Relaxed structures from a DFT study of W on Hf's site near the interface of monoclinic HfO2(001) on amorphous SiO2

They can include metastable forms and reference structures, such as a clean host or a free molecule. Learned potentials proposed many of the starting structures, and made any amorphous part.

A periodic cell (Hf49O178Si39W, charge -2, net moment 2 μB), relaxed in r2SCAN:
267
Lattice="11.4649 0 0 0.1224 11.5557 0 0 0 26.6217" pbc="T T T"
O 10.474 1.831 0.089
O 0.488 4.034 0.087
O 1.002 6.627 0.066
O 7.877 8.812 0.118
O 3.38 11.222 0.056
O 6.164 3.722 0.188
O 2.927 8.483 0.193
O 2.742 2.25 0.498
O 0.631 9.234 0.524
O 7.456 0.286 0.567
O 9.595 5.321 0.575
Hf 5.696 11.362 0.667
O 6.045 6.182 0.804
W 4.055 6.974 0.99
Hf 9.943 9.007 0.976
Hf 7.538 4.647 1.139
Hf 0.759 2.22 1.23
Hf 4.659 3.159 1.342
Hf 9.071 0.883 1.415
Hf 0.129 5.591 1.589
Hf 6.683 7.856 1.624
Hf 2.393 10.057 1.563
O 1.173 0.289 1.78
O 8.277 2.774 1.823
O 3.737 4.97 1.783
O 5.883 9.777 1.904
O 10.617 7.373 2.001
O 5.452 1.451 2.346
O 10.109 10.733 2.387
O 0.927 3.763 2.54
O 7.822 6.156 2.62
O 3.309 8.341 2.618
O 10.808 1.766 2.749
O 8.591 8.7 2.711
O 6.238 4.068 2.784
O 3.83 10.973 2.778
O 1.582 6.271 2.879
O 3.492 2.841 3.203
O 8.111 0.593 3.276
O 10.37 5.152 3.294
O 1.244 9.732 3.287
Hf 0.208 0.001 3.637
Hf 7.158 2.368 3.625
Hf 2.686 4.679 3.6
O 5.948 7.602 3.568
Hf 9.469 6.996 3.695
Hf 4.86 9.355 3.713
Hf 3.983 1.062 4
Hf 10.884 3.39 4.144
Hf 1.783 7.919 4.133
Hf 8.663 10.316 4.052
Hf 6.351 5.703 4.181
O 1.935 0.794 4.408
O 8.868 3.059 4.521
O 4.341 5.405 4.513
O 6.665 10.064 4.463
O 11.231 7.597 4.575
O 5.87 1.345 5.021
O 10.544 10.555 5.04
O 1.325 3.662 5.106
O 8.251 5.94 5.194
O 3.672 8.257 5.187
O 11.154 1.474 5.341
O 4.38 10.738 5.34
O 6.611 3.802 5.375
O 2.078 6.114 5.441
O 8.941 8.411 5.381
O 3.604 2.061 5.898
O 1.377 8.996 5.936
O 8.29 11.325 5.925
O 10.517 4.377 5.996
O 5.977 6.596 6.095
Hf 1.601 1.761 6.252
Hf 8.499 4.073 6.336
Hf 10.862 8.633 6.317
Hf 6.294 10.985 6.267
Hf 3.947 6.373 6.37
Hf 9.912 0.427 6.685
Hf 5.329 2.758 6.685
Hf 3.126 9.667 6.723
Hf 0.801 5.073 6.761
Hf 7.721 7.358 6.788
O 2.153 11.466 7.045
O 8.987 2.246 7.143
O 6.726 9.142 7.108
O 4.377 4.537 7.15
O 11.322 6.864 7.237
O 10.893 10.299 7.645
O 6.229 1.072 7.656
O 1.673 3.37 7.721
O 8.598 5.664 7.814
O 4.02 7.976 7.788
O 4.795 10.543 7.932
O 0.114 1.312 7.954
O 7.031 3.646 7.994
O 9.368 8.209 8.043
O 2.464 5.935 8.055
O 8.835 0.092 8.525
O 4.29 2.434 8.541
O 2.022 9.314 8.515
O 11.177 4.721 8.645
O 6.682 7.049 8.713
Hf 7.927 1.886 8.886
Hf 5.683 8.822 8.926
Hf 1.103 11.127 8.854
Hf 3.336 4.214 8.959
Hf 10.254 6.523 9.056
Hf 4.724 0.608 9.268
Hf 9.4 9.849 9.337
Hf 0.18 2.903 9.358
Hf 7.125 5.215 9.426
Hf 2.513 7.57 9.437
O 2.727 0.251 9.677
O 7.415 9.54 9.732
O 9.653 2.448 9.88
O 5.114 4.9 9.865
O 0.548 7.125 9.921
O 11.274 10.13 10.205
O 6.607 0.839 10.251
O 2.039 3.171 10.311
O 8.976 5.398 10.441
O 4.439 7.736 10.409
O 0.478 0.995 10.547
O 7.347 3.299 10.537
O 5.154 10.232 10.513
O 2.839 5.597 10.639
O 9.707 7.919 10.744
O 4.337 1.618 11.08
O 2.122 8.861 11.115
O 8.983 10.965 11.141
O 11.271 3.874 11.274
Hf 2.335 1.204 11.516
O 6.727 6.125 11.548
Hf 9.234 3.637 11.587
Hf 4.726 5.928 11.614
Hf 7.08 10.451 11.592
Hf 0.134 8.264 11.7
Hf 6.152 2.194 11.781
Hf 10.767 11.539 11.818
Hf 3.865 9.47 11.894
Hf 1.578 4.585 12.019
Hf 8.443 7.026 12.359
O 7.565 8.76 12.384
O 3.051 11.153 12.381
O 5.025 3.84 12.494
O 1.48 6.889 12.565
O 11.02 9.847 12.721
O 9.657 1.647 12.811
O 2.55 2.88 12.85
O 7.219 0.665 12.883
O 4.016 7.741 13.029
O 7.623 3.073 13.053
O 9.387 4.92 13.12
O 5.484 10.485 13.088
O 0.7 0.653 13.155
O 10.511 7.07 13.18
O 3.313 5.402 13.267
Si 4.012 3.079 13.534
O 4.783 1.573 13.625
Si 8.261 1.702 13.642
Si 2.73 6.888 13.584
O 0.522 4.789 13.671
Si 10.627 5.583 13.942
Si 5.039 0.02 14.235
O 1.603 9.8 14.267
O 8.107 6.927 14.365
Si 0.834 11.268 14.455
O 3.896 3.511 15.045
O 2.298 7.375 15.076
O 3.948 10.975 15.085
O 10.8 11.015 15.082
O 8.204 1.668 15.272
O 6.141 0.219 15.395
Si 1.598 8.766 15.529
O 10.453 5.396 15.553
O 8.938 9.129 15.596
O 1.542 0.39 15.702
Si 8.236 7.654 15.772
O 11.507 8.606 15.925
Si 10.355 9.76 16.016
Si 6.895 1.362 16.229
Si 2.908 11.083 16.297
O 5.993 2.711 16.444
O 6.77 7.8 16.426
Si 4.6 3.559 16.479
O 2.421 9.569 16.69
O 4.774 5.134 16.782
O 9.051 6.901 16.992
Si 10.281 5.862 17.084
O 3.513 2.939 17.493
O 10.293 10.29 17.529
O 3.431 0.282 17.561
O 0.165 6.591 17.607
O 7.229 0.754 17.693
O 4.572 7.69 17.66
Si 6.089 8.285 17.79
Si 4.203 6.127 17.933
O 6.346 9.871 17.853
O 2.624 5.966 18.134
O 10.04 4.686 18.223
Si 3.087 1.655 18.358
O 1.514 1.66 18.692
Si 7.055 11.052 18.704
Si 1.22 6.374 18.802
Si 10.096 10.554 19.096
O 6.641 7.679 19.205
O 4.979 5.637 19.26
O 8.49 10.652 19.366
O 10.75 0.358 19.482
O 4.003 1.712 19.668
Si 10.721 4.375 19.697
O 1.389 7.724 19.653
O 0.656 5.194 19.753
Si 0.407 1.45 19.864
O 5.962 11.351 19.853
O 11.051 2.827 19.975
O 10.785 9.363 19.958
Si 6.131 6.412 20.08
O 7.38 5.439 20.335
Si 0.778 8.917 20.536
O 1.848 10.145 20.465
Si 4.854 0.779 20.669
O 9.784 4.824 20.936
O 1.216 1.011 21.217
O 5.892 1.721 21.448
O 5.438 6.796 21.499
O 3.718 0 21.554
Si 8.323 5.003 21.58
Si 2.235 11.248 21.612
O 5.177 4.168 21.966
O 0.637 8.469 22.084
O 7.722 3.598 22.181
Si 6.218 2.991 22.378
Si 5.014 5.665 22.592
O 8.317 6.196 22.69
O 1.776 10.608 23.04
O 3.556 5.831 23.191
Si 0.82 9.322 23.46
O 6.046 5.733 23.829
O 5.981 2.406 23.869
O 10.835 9.811 23.941
Si 7.403 6.559 24.01
O 10.121 0.688 24.323
O 7.088 8.113 24.26
O 11.339 2.965 24.414
O 3.415 1.403 24.519
O 1.738 4.805 24.508
O 8.316 10.331 24.473
O 1.435 8.418 24.638
Si 3.282 5.214 24.696
O 10.664 5.44 24.772
Si 9.832 10.734 24.802
Si 4.727 2.355 24.877
O 4.106 3.832 24.951
Si 0.346 4.363 25.113
Si 11.1 1.593 25.204
O 8.139 5.941 25.308
Si 7.274 9.376 25.295
O 1.098 0.991 25.68
O 5.942 10.189 25.661
O 3.724 6.237 25.793
Si 9.675 6.191 25.81
Si 2.743 1.028 25.967
O 10.05 7.732 25.971
Si 1.425 8.104 26.238
O 5.043 1.638 26.305
O 9.998 10.725 26.407

A periodic cell (Hf49O178Si39W, charge -2, net moment 2 μB), relaxed in r2SCAN:
267
Lattice="11.4649 0 0 0.1224 11.5557 0 0 0 26.6217" pbc="T T T"
O 1.017 6.553 0.034
O 3.463 11.152 0.031
O 10.566 1.79 0.088
O 0.567 3.979 0.107
O 7.994 8.794 0.126
O 2.976 8.213 0.17
O 6.28 4.146 0.277
O 2.817 2.143 0.535
O 9.737 5.268 0.506
O 0.733 9.197 0.521
W 4.083 6.564 0.593
O 7.496 0.138 0.737
Hf 5.701 11.333 0.749
Hf 10.001 8.967 0.969
Hf 0.842 2.179 1.242
Hf 7.876 4.459 1.245
Hf 9.188 0.753 1.41
Hf 4.809 3.211 1.358
O 3.509 4.807 1.555
Hf 0.19 5.543 1.593
Hf 6.742 7.828 1.64
Hf 2.456 9.994 1.583
O 1.23 0.237 1.777
O 8.394 2.647 1.79
O 5.809 9.597 1.849
O 10.664 7.329 1.98
O 5.386 6.325 2.122
O 5.553 1.449 2.387
O 7.907 6.155 2.411
O 10.174 10.652 2.398
O 0.947 3.72 2.565
O 10.861 1.714 2.741
O 3.299 8.485 2.73
O 8.618 8.669 2.669
O 3.95 11.026 2.704
O 6.386 3.975 2.794
O 1.64 6.264 2.868
O 3.615 2.873 3.199
O 10.358 5.096 3.235
O 8.267 0.586 3.327
O 1.229 9.718 3.274
Hf 2.647 4.628 3.621
Hf 0.371 11.528 3.642
Hf 7.179 2.278 3.684
Hf 9.489 6.969 3.673
O 6.243 7.806 3.777
Hf 4.897 9.332 3.764
Hf 4.022 1.059 3.991
Hf 6.231 5.766 4.009
Hf 10.895 3.348 4.144
Hf 1.818 7.92 4.134
Hf 8.688 10.282 4.061
O 1.974 0.802 4.387
O 6.672 10.266 4.38
O 8.893 3.047 4.496
O 4.298 5.379 4.489
O 11.231 7.585 4.553
O 5.885 1.326 5.051
O 1.352 3.654 5.096
O 8.224 5.926 5.078
O 10.57 10.553 5.053
O 3.706 8.222 5.22
O 11.185 1.473 5.344
O 8.946 8.406 5.348
O 4.373 10.723 5.337
O 6.612 3.761 5.362
O 2.068 6.105 5.439
O 3.621 2.053 5.897
O 1.388 8.989 5.924
O 10.523 4.384 5.957
O 8.316 11.268 5.963
O 5.954 6.521 6.064
Hf 1.629 1.749 6.258
Hf 8.475 4.09 6.283
Hf 10.86 8.634 6.302
Hf 6.309 11 6.264
Hf 3.942 6.359 6.376
Hf 9.928 0.431 6.688
Hf 5.34 2.768 6.689
Hf 7.678 7.339 6.7
Hf 3.133 9.656 6.731
Hf 0.792 5.074 6.759
O 6.677 9.114 7.037
O 2.155 11.459 7.041
O 8.974 2.251 7.113
O 4.358 4.521 7.148
O 11.322 6.867 7.221
O 10.9 10.292 7.645
O 6.233 1.071 7.657
O 1.667 3.364 7.715
O 8.584 5.677 7.743
O 4.01 7.961 7.798
O 4.794 10.541 7.929
O 0.117 1.307 7.956
O 7.027 3.654 7.978
O 9.353 8.216 8.009
O 2.453 5.929 8.053
O 8.857 0.108 8.531
O 2.021 9.314 8.512
O 4.292 2.435 8.553
O 11.165 4.723 8.624
O 6.678 7.051 8.672
Hf 7.928 1.892 8.869
Hf 5.681 8.816 8.907
Hf 1.1 11.124 8.859
Hf 3.328 4.211 8.958
Hf 10.235 6.534 9.026
Hf 4.718 0.605 9.268
Hf 9.396 9.845 9.321
Hf 0.172 2.908 9.353
Hf 7.117 5.222 9.389
Hf 2.503 7.566 9.435
O 2.719 0.256 9.679
O 7.403 9.563 9.695
O 5.108 4.914 9.85
O 9.648 2.458 9.868
O 0.527 7.135 9.903
O 6.602 0.848 10.243
O 11.268 10.13 10.204
O 2.031 3.175 10.314
O 8.966 5.391 10.383
O 4.438 7.741 10.402
O 0.47 1 10.549
O 7.336 3.307 10.519
O 5.145 10.235 10.502
O 2.831 5.603 10.63
O 9.684 7.927 10.728
O 4.331 1.609 11.089
O 2.113 8.864 11.106
O 8.973 10.965 11.131
O 11.259 3.888 11.26
Hf 2.326 1.212 11.523
O 6.726 6.137 11.534
Hf 9.219 3.656 11.564
Hf 4.722 5.939 11.6
Hf 7.064 10.477 11.572
Hf 0.114 8.277 11.684
Hf 6.144 2.21 11.769
Hf 10.752 11.548 11.813
Hf 3.854 9.48 11.885
Hf 1.567 4.593 12.013
Hf 8.414 7.053 12.37
O 7.532 8.782 12.366
O 3.027 11.155 12.379
O 5.014 3.854 12.471
O 1.458 6.895 12.546
O 11.004 9.855 12.714
O 9.644 1.661 12.799
O 7.206 0.683 12.87
O 2.545 2.895 12.863
O 7.614 3.091 13.039
O 3.999 7.754 13.02
O 9.36 4.959 13.088
O 5.465 10.513 13.075
O 0.68 0.66 13.159
O 3.298 5.415 13.244
O 10.484 7.1 13.181
Si 4.012 3.11 13.537
O 4.768 1.598 13.644
Si 8.249 1.719 13.631
Si 2.711 6.898 13.563
O 0.495 4.803 13.654
Si 10.604 5.605 13.922
Si 5.023 0.037 14.234
O 1.584 9.803 14.26
O 8.042 6.961 14.372
Si 0.812 11.268 14.455
O 3.956 3.61 15.033
O 2.274 7.372 15.057
O 3.935 10.99 15.089
O 10.778 11.012 15.084
O 8.188 1.684 15.261
O 6.137 0.218 15.386
O 10.419 5.41 15.528
Si 1.576 8.762 15.515
O 8.913 9.132 15.61
O 1.521 0.384 15.705
Si 8.185 7.67 15.792
O 11.486 8.599 15.909
Si 10.336 9.755 16.017
Si 6.889 1.36 16.225
Si 2.886 11.073 16.297
O 5.977 2.696 16.465
Si 4.594 3.561 16.498
O 6.742 7.848 16.486
O 2.403 9.556 16.677
O 4.796 5.104 16.917
O 8.995 6.88 16.989
Si 10.235 5.853 17.064
O 3.453 2.899 17.424
O 10.289 10.271 17.535
O 3.391 0.253 17.581
O 0.098 6.604 17.607
O 7.239 0.746 17.681
O 4.516 7.691 17.657
Si 6.015 8.319 17.834
O 6.246 9.913 17.903
Si 4.145 6.139 17.987
O 2.557 5.96 18.088
O 10.01 4.65 18.174
Si 3.04 1.646 18.34
O 1.469 1.655 18.685
Si 7.026 11.076 18.718
Si 1.165 6.368 18.786
Si 10.066 10.538 19.098
O 6.512 7.75 19.285
O 4.819 5.741 19.396
O 8.459 10.626 19.356
O 10.709 0.348 19.483
O 3.962 1.749 19.643
O 1.355 7.708 19.649
Si 10.669 4.359 19.661
O 0.603 5.181 19.731
Si 0.365 1.443 19.859
O 5.988 11.462 19.891
O 11.005 2.818 19.972
O 10.755 9.353 19.97
Si 6.008 6.495 20.186
O 7.27 5.518 20.362
Si 0.753 8.905 20.534
O 1.821 10.134 20.453
Si 4.812 0.847 20.675
O 9.697 4.828 20.859
O 1.175 0.998 21.21
O 3.684 0.019 21.524
O 5.758 1.834 21.506
Si 8.266 5.058 21.552
O 5.38 6.866 21.638
Si 2.209 11.242 21.592
O 5.054 4.265 22.131
O 0.63 8.457 22.084
O 7.641 3.67 22.158
Si 6.141 3.091 22.431
O 8.369 6.249 22.657
Si 5.01 5.764 22.789
O 1.781 10.595 23.029
Si 0.835 9.305 23.459
O 3.679 6.056 23.59
O 6.028 2.495 23.932
O 6.179 5.737 23.894
Si 7.506 6.617 24.011
O 10.859 9.794 23.966
O 7.191 8.175 24.224
O 10.181 0.684 24.326
O 11.455 2.938 24.418
O 8.35 10.383 24.536
O 3.573 1.419 24.63
O 1.903 4.745 24.605
O 1.468 8.395 24.627
O 10.801 5.411 24.737
Si 9.877 10.742 24.822
Si 4.828 2.423 24.998
Si 0.475 4.331 25.127
Si 3.371 5.332 25.078
Si 11.185 1.569 25.198
O 4.22 3.893 25.21
O 8.283 6.01 25.282
Si 7.324 9.379 25.334
O 1.171 0.913 25.633
O 6.01 10.217 25.722
Si 9.819 6.188 25.761
O 10.203 7.726 25.949
Si 2.785 0.966 25.985
Si 1.439 8.037 26.217
O 5.291 1.762 26.421
O 10.075 10.73 26.432
O 5.689 7.307 26.579

A periodic cell (Hf49O178Si39W, charge -1, net moment 1 μB), relaxed in r2SCAN:
267
Lattice="11.4649 0 0 0.1224 11.5557 0 0 0 26.6217" pbc="T T T"
O 1.036 6.539 0.033
O 3.46 11.145 0.042
O 10.568 1.783 0.098
O 0.565 3.98 0.11
O 3.062 8.111 0.124
O 7.991 8.789 0.137
O 6.257 4.212 0.271
O 2.832 2.14 0.53
O 9.74 5.277 0.516
W 4.153 6.536 0.519
O 0.809 9.174 0.528
Hf 5.705 11.328 0.749
O 7.499 0.113 0.757
Hf 10.014 8.966 0.976
Hf 0.846 2.189 1.245
Hf 7.876 4.467 1.231
Hf 4.824 3.194 1.333
O 3.578 4.857 1.299
Hf 9.188 0.756 1.421
Hf 0.204 5.546 1.598
Hf 2.444 10.043 1.618
Hf 6.77 7.853 1.663
O 1.227 0.254 1.794
O 8.366 2.648 1.773
O 5.786 9.579 1.841
O 10.687 7.337 1.993
O 5.301 6.419 2.123
O 5.544 1.459 2.382
O 7.87 6.153 2.403
O 10.169 10.655 2.409
O 0.964 3.728 2.574
O 10.852 1.73 2.739
O 3.271 8.515 2.724
O 8.611 8.663 2.661
O 3.96 11.046 2.715
O 6.366 3.994 2.779
O 1.677 6.236 2.877
O 3.612 2.939 3.163
O 10.354 5.099 3.228
O 8.267 0.603 3.337
O 1.216 9.742 3.299
Hf 7.163 2.292 3.684
Hf 2.576 4.619 3.748
Hf 9.491 6.969 3.685
Hf 0.351 11.549 3.667
O 6.259 7.811 3.775
Hf 4.884 9.34 3.772
Hf 4.007 1.099 3.986
Hf 6.222 5.768 4.028
Hf 1.81 7.93 4.135
Hf 8.676 10.293 4.073
Hf 10.864 3.351 4.153
O 1.964 0.833 4.38
O 6.658 10.274 4.369
O 8.876 3.063 4.487
O 4.284 5.386 4.478
O 11.228 7.574 4.558
O 5.867 1.341 5.042
O 1.325 3.659 5.119
O 8.213 5.931 5.07
O 10.56 10.562 5.061
O 3.698 8.222 5.21
O 11.176 1.48 5.348
O 8.946 8.408 5.342
O 4.36 10.732 5.333
O 6.598 3.776 5.353
O 2.06 6.088 5.447
O 3.602 2.089 5.877
O 1.382 8.977 5.926
O 10.506 4.388 5.96
O 8.302 11.267 5.96
O 5.946 6.519 6.058
Hf 1.616 1.743 6.28
Hf 8.459 4.096 6.298
Hf 10.851 8.637 6.314
Hf 6.293 11.003 6.268
Hf 3.936 6.364 6.391
Hf 9.912 0.433 6.702
Hf 5.331 2.776 6.695
Hf 7.671 7.347 6.708
Hf 3.126 9.657 6.737
Hf 0.765 5.081 6.796
O 6.663 9.117 7.026
O 2.147 11.459 7.035
O 8.957 2.254 7.105
O 4.349 4.528 7.147
O 11.314 6.874 7.232
O 6.219 1.073 7.649
O 10.891 10.29 7.648
O 1.651 3.362 7.72
O 8.574 5.679 7.741
O 4.002 7.962 7.792
O 4.784 10.541 7.926
O 0.107 1.303 7.957
O 7.013 3.656 7.976
O 9.339 8.218 8.006
O 2.443 5.928 8.058
O 8.847 0.111 8.53
O 4.276 2.435 8.541
O 2.016 9.316 8.512
O 11.152 4.727 8.633
O 6.669 7.054 8.665
Hf 7.916 1.896 8.876
Hf 5.67 8.819 8.915
Hf 1.09 11.123 8.871
Hf 3.32 4.214 8.971
Hf 10.218 6.542 9.045
Hf 4.706 0.608 9.272
Hf 9.387 9.846 9.331
Hf 0.162 2.906 9.367
Hf 7.103 5.227 9.402
Hf 2.493 7.568 9.448
O 2.707 0.263 9.673
O 7.393 9.567 9.689
O 5.098 4.913 9.85
O 9.637 2.462 9.862
O 0.518 7.132 9.909
O 6.593 0.853 10.239
O 11.263 10.134 10.206
O 2.024 3.18 10.316
O 8.959 5.394 10.384
O 4.433 7.745 10.397
O 7.327 3.309 10.518
O 5.135 10.239 10.501
O 0.461 1.003 10.551
O 2.826 5.608 10.636
O 9.677 7.934 10.722
O 4.32 1.615 11.082
O 2.108 8.859 11.11
O 8.966 10.965 11.129
O 11.25 3.882 11.262
Hf 2.316 1.215 11.531
O 6.718 6.134 11.525
Hf 9.21 3.652 11.573
Hf 4.713 5.937 11.613
Hf 7.055 10.479 11.575
Hf 0.108 8.273 11.695
Hf 6.133 2.211 11.775
Hf 10.745 11.547 11.823
Hf 3.854 9.478 11.891
Hf 1.559 4.594 12.024
Hf 8.404 7.053 12.379
O 7.518 8.779 12.357
O 3.02 11.152 12.368
O 5.006 3.857 12.472
O 1.455 6.893 12.557
O 10.99 9.85 12.715
O 9.635 1.665 12.793
O 7.201 0.683 12.867
O 2.54 2.894 12.865
O 7.605 3.09 13.039
O 4.001 7.737 13.01
O 9.349 4.957 13.089
O 5.458 10.515 13.073
O 0.677 0.658 13.159
O 10.477 7.094 13.172
O 3.288 5.408 13.253
Si 4.006 3.112 13.543
O 4.766 1.599 13.634
Si 8.243 1.719 13.633
Si 2.709 6.895 13.572
O 0.481 4.799 13.655
Si 10.592 5.603 13.926
Si 5.022 0.04 14.236
O 1.583 9.807 14.259
O 8.047 6.965 14.372
Si 0.814 11.274 14.463
O 3.949 3.598 15.04
O 2.284 7.38 15.062
O 3.931 10.993 15.084
O 10.78 11.014 15.087
O 8.188 1.683 15.26
O 6.136 0.222 15.385
O 10.413 5.412 15.53
Si 1.579 8.768 15.518
O 8.916 9.133 15.614
O 1.524 0.393 15.707
Si 8.19 7.671 15.796
O 11.489 8.598 15.905
Si 10.341 9.755 16.023
Si 6.89 1.361 16.229
Si 2.89 11.082 16.299
O 5.981 2.698 16.464
Si 4.599 3.564 16.503
O 6.741 7.841 16.477
O 2.403 9.565 16.679
O 4.803 5.112 16.902
O 8.999 6.882 16.993
Si 10.238 5.854 17.069
O 3.464 2.912 17.442
O 10.303 10.265 17.542
O 3.404 0.264 17.576
O 0.106 6.601 17.606
O 7.243 0.745 17.682
O 4.523 7.694 17.662
Si 6.025 8.317 17.828
O 6.264 9.908 17.894
Si 4.155 6.14 17.981
O 2.568 5.961 18.085
O 10.017 4.651 18.18
Si 3.051 1.65 18.345
O 1.48 1.651 18.692
Si 7.038 11.07 18.716
Si 1.176 6.365 18.783
Si 10.078 10.535 19.104
O 6.534 7.741 19.274
O 4.838 5.731 19.386
O 8.47 10.625 19.358
O 10.72 0.344 19.49
O 3.973 1.742 19.65
O 1.364 7.704 19.65
Si 10.685 4.356 19.661
O 0.62 5.176 19.727
Si 0.376 1.44 19.864
O 5.992 11.442 19.887
O 11.017 2.816 19.979
O 10.766 9.352 19.983
Si 6.03 6.485 20.168
O 7.288 5.506 20.361
Si 0.765 8.9 20.536
O 1.836 10.128 20.461
Si 4.826 0.833 20.67
O 9.722 4.833 20.867
O 1.187 0.994 21.218
O 3.699 0.016 21.534
O 5.787 1.816 21.493
Si 8.288 5.051 21.548
O 5.401 6.855 21.626
Si 2.223 11.24 21.595
O 5.089 4.245 22.131
O 0.652 8.449 22.091
O 7.671 3.66 22.161
Si 6.176 3.067 22.416
O 8.375 6.239 22.663
Si 5.033 5.749 22.764
O 1.799 10.593 23.038
O 3.676 6.019 23.547
Si 0.864 9.297 23.459
O 6.062 2.459 23.918
O 6.17 5.754 23.905
Si 7.511 6.614 24.006
O 10.889 9.77 23.988
O 7.2 8.174 24.231
O 10.193 0.665 24.332
O 11.428 2.936 24.426
O 3.598 1.373 24.632
O 1.888 4.714 24.59
O 1.511 8.389 24.632
O 8.372 10.377 24.55
O 10.8 5.42 24.744
Si 9.904 10.722 24.829
Si 4.855 2.381 24.969
Si 3.372 5.258 24.997
O 4.228 3.849 25.144
Si 0.456 4.324 25.128
Si 11.182 1.563 25.203
O 8.279 6.017 25.294
Si 7.337 9.38 25.333
O 1.177 0.924 25.64
O 6.019 10.212 25.726
Si 9.818 6.194 25.767
Si 2.789 0.957 25.984
O 10.209 7.73 25.966
Si 1.485 8.01 26.213
O 5.324 1.765 26.414
O 10.102 10.714 26.443
O 5.679 7.317 26.532
